Simulation summary

| Formula | Space group | Method | ΔHf [eV per atom] |
|---|---|---|---|
| O2PbZn | R-3m, rhombohedral | LDA | -1.19 |